DFT results

* Sr2Sb(100) slab [I4/mmm], 12.4 Å film: HSE03 calculated bandgap 0.00 eV
* CaYPd4Al2(11-20) slab [P-6m2], 6.5 Å film: HSE12s calculated bandgap 0.00 eV
* Sn2BiSbTe5(010) slab [Cm], 6.2 Å film: rSCAN calculated bandgap 0.97 eV
* AgSnSb(110) slab [F-43m], 11.9 Å film: HSE06 calculated bandgap 0.00 eV
* TiGeO4, (100) film, about 9 Å thick (on the ordered crystal's own axes), with Sn for the outermost Ti: HSE06 calculated bandgap 3.28 eV
* La2SbSe(11-20) slab [R-3m], 4.4 Å film: PBEsol calculated bandgap 0.00 eV
* Ca2Mg5Y [I4/mmm]: HSE06 calculated bandgap 0.00 eV
* Cs2MnCl6(110) slab [Fm-3m], 7.2 Å film: PBEsol+DMFT (remark: doubtful: the run may have ended in a false, metastable or unconverged electronic or spin state) calculated bandgap 1.50 eV